Calculated properties

HfZrAuZn in P4mm / GGA-PBEsol / formation energy: -0.36 eV/atom
B2Se2ClF in Amm2 / HSE06+D3 / volume: 24.7 Å³/atom
SrCaHf3O8 in Cm / r2SCAN+D3(BJ)-ATM / electron effective mass: 1.10 m_e
Sn3GeO8 in P-4m2, -1% (110) biaxial strain / GGA-PBEsol / energy relative to the unstrained cell: 1.542 meV/atom / mean in-plane stress, positive in tension: -1.909 GPa
LaRhF6 in R-3 / GGA-PBEsol (remark: doubtful) / hole mass (harmonic mean over directions): 5.270 m_e / Poisson's ratio (Hill average): -0.017 / transverse speed of sound in a polycrystal: 1.588 km/s
Cs2InGaH4 in Amm2 / GGA-PBEsol / volume: 23.5 Å³/atom
B5N4P in I-4 / LAK / hole mass (harmonic mean over directions): 0.533 m_e
TiZrSb in I4/mmm / HSE06 / volume: 20.7 Å³/atom
In5N2PAs2 in R3m, +1.6% (0001) biaxial strain / GGA-PBEsol / lowest optical phonon at the zone centre (negative if imaginary): 31.92 cm⁻¹
Co2PdSn4 in R-3m, +1.5% (0001) biaxial strain / GGA-PBEsol (remark: without LO-TO splitting) / highest zone-center phonon: 211 cm-1
GaAl6As5P2 in R3m / SCAN+rVV10 / electron effective mass: 0.33 m_e
B2NAs in P-4m2, uniaxial strain ε = +1.6% along [001] / GGA-PBEsol / volume: 9.5 Å³/atom
Ba2TiS2Te2 in I4/mmm / r²SCAN / density: 5.133 g/cm³ / mean distance to the nearest neighbour: 2.812 Å / lattice constant a: 4.892 Å / lattice constant c: 17.35 Å / mean distance from the Ti site to its 4 nearest neighbours: 2.446 Å
ZrO2 in P42/nmc, at 5 GPa / DD-RSH-CAM / theoretical smallest direct gap: 6.755 eV [measured: ZrO2 (tetragonal, P42/nmc): smallest direct gap 5.87 eV (film, nanostructure, 5 nm layers in Al2O3 nanolaminate, Al2O3 absorption subtracted, optical transmission and reflection)]
Mg2LaCdP3 in P63/mmc / GGA-PBEsol (remark: without LO-TO splitting) / highest zone-center phonon: 403 cm-1
HfNi2Si2 in I4/mmm, -1% uniaxial strain along [001] / GGA-PBEsol / theoretical band gap: 0.00 eV